Within r2SCAN, Cu₃Ir in P4/nmm, No. 129 is found to have a calculated band gap of 0.00 eV.
As₄CdGeIn₂ in I4̄2m, No. 121 was studied in HSE06, where its calculated band gap equals 0.47 eV.
Ga₄O₉Sc₂ in C2/m, No. 12 was studied in HSE06, where its calculated band gap equals 4.57 eV.
Within r2SCAN, Al₂CuHf₂N₅ in R3̄m, No. 166 is found to have a calculated band gap of 0.93 eV.
Bi₂Hf₃Os₂ in I4/mmm, No. 139 was studied in r2SCAN, where its calculated band gap equals 0.00 eV.
Within r2SCAN, BaC₃Sr in P2₁/m, No. 11 is found to have a calculated band gap of 0.43 eV.
Within DD-r2SCANH with spin-orbit coupling, CuN₂P in I4̄2d, No. 122 is found to have a calculated band gap of 3.51 eV.
SSi in Cmcm, No. 63 was studied in HSE06 with spin-orbit coupling, where its calculated band gap equals 0.74 eV.
As₃Ga₇O₁₈ in P2₁/c, No. 14 was studied in HSE06, where its calculated band gap equals 3.85 eV.
Mn2FeGaAl2 in P4/mmm was studied in r2SCAN, where its calculated band gap equals 0.00 eV.
Within r2SCAN+rVV10, Bi₂O₈ScY in P2/c, No. 13 is found to have a calculated band gap of 1.54 eV.
Within G0W0 with spin-orbit coupling, ClGaS₄Sb₂ in P2₁/m, No. 11 is found to have a calculated band gap of 2.61 eV.
Within OFR2, N₃Rh₂Ti₂V₂ in P3̄m1, No. 164 is found to have a calculated band gap of 0.00 eV.
BeCdSn2As4 in I-42m was studied in HSE06, where its calculated band gap equals 0.67 eV.
AsAuNa₂ in Cmcm, No. 63 was studied in DD-r2SCANH with spin-orbit coupling, where its calculated band gap equals 0.62 eV.
AlCrS₄Zn in P4₁22, No. 91 was studied in HSE06, where its calculated band gap equals 2.89 eV.
TmCuO2 in P63/mmc was studied in HSE06 (remark: 4f levels left out), where its calculated band gap equals 3.99 eV.
As₂SeSr₂Th in P3̄m1, No. 164 was studied in r2SCAN, where its calculated band gap equals 1.08 eV.
Within HSE06, CdIn₄SSb₄ in R3m, No. 160 is found to have a calculated band gap of 0.29 eV.
GdGe39AsSe32S7 in P1 was studied in HSE06, where its calculated band gap equals 1.62 eV.
Na₂O₂Se₂Zn₃ in C2/c, No. 15 was studied in r2SCAN, where its calculated band gap equals 2.01 eV.
FrGaO₄Si in Pna2₁, No. 33 was studied in r2SCANh, where its calculated band gap equals 5.45 eV.
Within r2SCAN, Ca₂SnSrTe₄ in I4/mmm, No. 139 is found to have a calculated band gap of 1.11 eV.
Cu6Zn7Al4Se16 in I-43m was studied in HSE06, where its calculated band gap equals 1.60 eV.